NbAu in P4/nmm by MACE-MPA-0 (machine-learned potential) -> C11 229.6 GPa, C12 129.9 GPa, C13 140.1 GPa, C33 219.0 GPa, C44 61.44 GPa